compound; space group; case; method; remark; result
Pd₄PtAg₄; I4/mmm; uniaxially strained by -2% along [001]; PBEsol+DMFT; -; "largest persistent d-electron local moment in the paramagnet 0.034 μB; maximum short-time (τ = 0) d-shell moment 0.646 μB; quasiparticle mass renormalisation 1.042"
Ti₆PtIn; Pm3̄; -; PBEsol+DMFT; -; "largest persistent d-electron local moment in the paramagnet 0.240 μB; maximum short-time (τ = 0) d-shell moment 1.660 μB; quasiparticle mass renormalisation 1.240"
manganese metasilicate (MnSiO₃); R3̄; +0.8% isotropic strain within the (0001) plane; PBEsol+DMFT; -; "largest persistent d-electron local moment in the paramagnet 4.849 μB; maximum short-time (τ = 0) d-shell moment 4.864 μB"
B11 TiCu; -; -; PBEsol+DMFT; -; "largest persistent d-electron local moment in the paramagnet 0.115 μB; maximum short-time (τ = 0) d-shell moment 1.667 μB; quasiparticle mass renormalisation 1.133"
Ba₂V₃O₉; P2₁; -1% isotropic strain within the (001) plane; PBEsol+DMFT; -; "largest persistent d-electron local moment in the paramagnet 0.992 μB; maximum short-time (τ = 0) d-shell moment 1.577 μB"
VMnIrNi; Pmmm; uniaxially strained by +2% along [100]; PBEsol+DMFT; -; "largest persistent d-electron local moment in the paramagnet 2.329 μB; maximum short-time (τ = 0) d-shell moment 2.920 μB"
Ni5Al2; R-3m; -; PBEsol+DMFT; -; "largest persistent d-electron local moment in the paramagnet 0.154 μB; maximum short-time (τ = 0) d-shell moment 1.017 μB; quasiparticle mass renormalisation 1.498"
NbNi₂Si₂; I4/mmm; -; PBEsol+DMFT; -; "largest persistent d-electron local moment in the paramagnet 0.127 μB; maximum short-time (τ = 0) d-shell moment 1.741 μB; quasiparticle mass renormalisation 1.173"
SrPbFeTaO6; F-43m; -; PBEsol+DMFT; not the ground state; "largest persistent d-electron local moment in the paramagnet 4.685 μB; maximum short-time (τ = 0) d-shell moment 4.714 μB"
YCo2Ag; P4/mmm; on the lattice of ScCo2Ag; PBEsol+DMFT; -; "largest persistent d-electron local moment in the paramagnet 0.572 μB; maximum short-time (τ = 0) d-shell moment 1.445 μB; quasiparticle mass renormalisation 2.000"
CrMo₃Ru₂; R3̄m; -; PBEsol+DMFT; -; "largest persistent d-electron local moment in the paramagnet 0.221 μB; maximum short-time (τ = 0) d-shell moment 1.941 μB; quasiparticle mass renormalisation 1.209"
VZrCN; P4/nmm; cell parameters taken from VTiCN; PBEsol+DMFT; -; "largest persistent d-electron local moment in the paramagnet 0.163 μB; maximum short-time (τ = 0) d-shell moment 1.739 μB; quasiparticle mass renormalisation 1.162"
FeCd2; Cmcm; -; PBEsol+DMFT; -; "largest persistent d-electron local moment in the paramagnet 2.447 μB; maximum short-time (τ = 0) d-shell moment 2.642 μB"
FeCu₄S₄; I4̄2m; -; PBEsol+DMFT; -; "largest persistent d-electron local moment in the paramagnet 2.814 μB; maximum short-time (τ = 0) d-shell moment 3.017 μB"
perovskite YRuO₃; -; +0.8% isotropic strain within the (010) plane; PBEsol+DMFT; -; "largest persistent d-electron local moment in the paramagnet 0.790 μB; maximum short-time (τ = 0) d-shell moment 1.417 μB; quasiparticle mass renormalisation 3.115"
MnCo₂Sn₄; R3̄m; -; PBEsol+DMFT; -; "largest persistent d-electron local moment in the paramagnet 1.652 μB; maximum short-time (τ = 0) d-shell moment 2.473 μB; quasiparticle mass renormalisation 2.096"
RuGaGe; F4̄3m; -; PBEsol+DMFT; -; "largest persistent d-electron local moment in the paramagnet 0.071 μB; maximum short-time (τ = 0) d-shell moment 1.423 μB; quasiparticle mass renormalisation 1.098"
NiAg₂SnTe₄; I4̄2m; -; PBEsol+DMFT; -; "largest persistent d-electron local moment in the paramagnet 0.362 μB; maximum short-time (τ = 0) d-shell moment 1.032 μB; quasiparticle mass renormalisation 1.506"
Fe₆ZnSi; P4/mmm; cell parameters taken from Fe₆SnSi; PBEsol+DMFT; -; "largest persistent d-electron local moment in the paramagnet 2.345 μB; maximum short-time (τ = 0) d-shell moment 2.613 μB"
Ta₃Ni; Pm3̄n; -; PBEsol+DMFT; -; "largest persistent d-electron local moment in the paramagnet 0.068 μB; maximum short-time (τ = 0) d-shell moment 1.092 μB; quasiparticle mass renormalisation 1.075"
VZn₃; Pm3̄m; -; PBEsol+DMFT; -; "largest persistent d-electron local moment in the paramagnet 0.742 μB; maximum short-time (τ = 0) d-shell moment 2.195 μB; quasiparticle mass renormalisation 1.719"
Ta₂NbWRu₂; Cmmm; -; PBEsol+DMFT; -; "largest persistent d-electron local moment in the paramagnet 0.118 μB; maximum short-time (τ = 0) d-shell moment 1.711 μB; quasiparticle mass renormalisation 1.107"
FeMn₄; I4/m; at 12 GPa; PBEsol+DMFT; -; "largest persistent d-electron local moment in the paramagnet 0.504 μB; maximum short-time (τ = 0) d-shell moment 2.064 μB; quasiparticle mass renormalisation 1.672"
Cu3AlS4; I-42m; -; PBEsol+DMFT; -; "largest persistent d-electron local moment in the paramagnet 0.037 μB; maximum short-time (τ = 0) d-shell moment 0.486 μB; quasiparticle mass renormalisation 1.032"
TiSnPtS₆; R3; -; PBEsol+DMFT; -; "largest persistent d-electron local moment in the paramagnet 0.000 μB; maximum short-time (τ = 0) d-shell moment 1.396 μB"
LiRh₂Ge; Fm3̄m; -; PBEsol+DMFT; -; "largest persistent d-electron local moment in the paramagnet 0.027 μB; maximum short-time (τ = 0) d-shell moment 1.141 μB; quasiparticle mass renormalisation 1.107"
BaCo₂As₂; Fmmm; -; PBEsol+DMFT; -; "largest persistent d-electron local moment in the paramagnet 0.286 μB; maximum short-time (τ = 0) d-shell moment 1.449 μB; quasiparticle mass renormalisation 1.412"
TiAl₂; P6₃/mmc; cell parameters taken from ScAl₂; PBEsol+DMFT; -; "largest persistent d-electron local moment in the paramagnet 0.203 μB; maximum short-time (τ = 0) d-shell moment 1.679 μB; quasiparticle mass renormalisation 1.245"
Mo₃Co₂Ni; P6̄m2; cell parameters taken from Mo₃Ru₂Ni; PBEsol+DMFT; -; "largest persistent d-electron local moment in the paramagnet 0.460 μB; maximum short-time (τ = 0) d-shell moment 1.794 μB; quasiparticle mass renormalisation 1.621"
HfRu₂B₂; I4/mmm; at 12 GPa; PBEsol+DMFT; -; "largest persistent d-electron local moment in the paramagnet 0.089 μB; maximum short-time (τ = 0) d-shell moment 1.512 μB; quasiparticle mass renormalisation 1.103"
Na₂MnSnI₆; R3; -; PBEsol+DMFT; -; "largest persistent d-electron local moment in the paramagnet 4.872 μB; maximum short-time (τ = 0) d-shell moment 4.886 μB"
ZrCo₂P₂; P3̄m1; at 3 GPa; PBEsol+DMFT; -; "largest persistent d-electron local moment in the paramagnet 0.146 μB; maximum short-time (τ = 0) d-shell moment 1.378 μB; quasiparticle mass renormalisation 1.226"